Computed values

| Compound | Space group | System | Theory | Remark | net μ$_{spin}$ per cell [Bohr magnetons] | Highest spin magnetic moment among all atomic sites [Bohr magnetons] |
|---|---|---|---|---|---|---|
| TiSnF8 | Cmmm | Bi substituting for Ti, 1 in 4 | DFT (LDA) | - | 1 | 0.291 |
| SrS2 | I4/mcm | Br substituting for S, 1 in 16 | DFT-r2SCAN | doubtful | 0.333 | 0.156 |
| 2H-SiC | P63mc | neutral Si vacancy, 36-atom cell | SCAN | - | 2 | 0.365 |
| AlGa3O6 | Cm | neutral Ga vacancy (site 3 of 3), 30-atom cell | DFT-PBEsol | - | 2.999 | 0.563 |
| MoSeTe | P$\bar{6}$m2 | tellurium-site bismuth, sublattice concentration 1/8 | r²SCANh | doubtful: the k-mesh, or the interpolation on it, may be too coarse | 0.000 | 0.000 |
| Al$_{2}$SeS | R3m | neutral aluminum self-interstitial, 28-atom supercell | PBE+D3 | - | 0.966 | 0.127 |
| zirconium silicate | F$\bar{4}$3m | neutral silicon monovacancy, 24-atom supercell | WC | - | 2 | 0.304 |
| SrSe | I4/mmm | La substituting for Sr, under +3% of biaxial strain in the (001) plane, 1 in 16 | DFT-r2SCAN | doubtful | 0.333 | 0.038 |